{"compound": "α-cristobalite SiO2(101) with 4.9 Q³ silanols/nm²", "system": "surface O atom (bonded to H and Si, and to Hf of the adsorbate; level with the adsorbate-free surface's top heavy atom) beside the adsorbed product of the step O-HfI3* + NH3 → O-HfI2(NH2)* + HI (earlier: HfI4 binds at O-H and loses I as HI), 0.61 nm⁻² coverage", "method": "r²SCAN ΔSCF on r²SCAN+rVV10 geometries", "remark": "its lab check passed, but had no case like this; the product may have lower forms", "O 1s core ionization energy (relative to the vacuum level of the surface with no adsorbate, calibrated using one experimental peak) [eV]": 539.41, "O 1s BE shift from the substrate signal [eV]": 1.44, "O 1s initial-state shift vs. the substrate line [eV]": 1.42, "core-hole screening contribution to the O 1s BE shift relative to the substrate signal [eV]": 0.02}
{"compound": "a-Al2O3 with an OH site density of 7.2 sites/nm²", "system": "reaction C4H11O3Si* + H* → Si(nBu)(OH)3 at a full inhibitor layer of butyltrihydroxysilane (bound by Si(nBu)(OH)3 + OH* → SiC4H11O3* + H2O; 3.6 per nm²), lateral cell area: 1.11 nm²", "method": "ωB97M-V//r²SCAN+rVV10", "remark": "r2SCAN+rVV10 missed its lab check on layers' densities and losses; one patch of a glass that a learned potential made; the slab has a lower form", "activation barrier [eV]": 0.98, "reaction energy before product desorption [eV]": 0.75, "overall reaction energy to the desorbed, non-interacting products [eV]": 2.71, "by-product desorption energy [eV]": 1.96}
{"compound": "surface reaction SiIN(C(CH3)(NCH3))(CH3)(ads) → Me-amd(ads) + SiI(ads) on CoSi2(111) (Si termination)", "system": "Me-amd: N,N'-dimethylacetamidinate", "method": "optB88-vdW//rev-vdW-DF2", "remark": "not checked against measurements", "reaction energy with each species adsorbed separately [eV]": 0.38}
{"compound": "pair of neutral Ne and Zn atoms in vacuum", "system": "lowest state found, impact parameter b = 0, vs. Ecm", "method": "scalar-relativistic CCSD(T)", "remark": "not checked against measurements", "distance of closest approach r0 at E = 1 eV [Å]": 2.006, "distance of closest approach r0 at E = 3 eV [Å]": 1.649, "distance of closest approach r0 at E = 10 eV [Å]": 1.335, "distance of closest approach r0 at E = 30 eV [Å]": 1.096, "distance of closest approach r0 at E = 100 eV [Å]": 0.853, "distance of closest approach r0 at E = 300 eV [Å]": 0.623}